| Formula | Case | Functional | Remark | Result |
|---|---|---|---|---|
| reaction Ir(C2H4)2(acac)* + O* → Ir(C2H4)2* + CH3C(O)2CHC(CH3)O* on Ir(100) | acac: acetylacetonate | harmonic transition-state theory on r2SCAN+rVV10//rev-vdW-DF2 | the same calculation in rev-vdW-DF2 missed its lab check on barriers; the path may rise further; only an estimate, as no saddle converged | log10 k_fwd (s⁻¹ per site, unit coverages) at 200 °C 3.1; log10 k_fwd (s⁻¹ per site, unit coverages) at 300 °C 4.9; log10 k_fwd (s⁻¹ per site, unit coverages) at 400 °C 6.2 |
| BH2OC(CH3)(CHC(CH3)(O))(a) → BHOC(CH3)(CHC(CH3)(O))(a) + H(a) on rhodium(100) | - | harmonic transition-state theory on optB88-vdW//rev-vdW-DF2 | the same calculation in rev-vdW-DF2 missed its lab check on barriers; a lower, chelated state may have been missed | lg(k_fwd/s⁻¹) at 200 °C 9.8; lg(k_fwd/s⁻¹) at 300 °C 10.3; lg(k_fwd/s⁻¹) at 400 °C 10.7 |
| reaction of 1,3-cyclohexadiene (chd*) to cyclo[CH2CHCHCHCHCH]* + H* on PF3-covered Ru(0001) with 2.9 PF3 per nm² | 1.02 nm² cell, chd: 1,3-cyclohexadiene | harmonic transition-state theory on RPBE//rev-vdW-DF2 | may be too fast, as any rise to the separated fragments isn't counted | lg(k_fwd/s⁻¹) at 200 °C 12.3; lg(k_fwd/s⁻¹) at 300 °C 12.5; lg(k_fwd/s⁻¹) at 400 °C 12.6 |